Simulation summary

An O atom (bonded to 2 In, 1 Ga and 1 Zn; 2.87 Å from the defect) at interstitial H (charge -1; as H on metal; nearest metals Ga at 1.5 Å, Ga at 2.5 Å, Ga at 2.6 Å, Zn at 3.2 Å and Ga at 3.4 Å) in low-density amorphous InGaZnO₄ (5.53 g/cm³) was studied in LAK on r2SCAN geometries (remark: such values missed their lab check; a learned potential made the glass; usually not the lowest form at this charge; includes a lasting rearrangement of the glass), where its nuclear quadrupole coupling constant C_Q of ¹⁷O equals -2.05 MHz.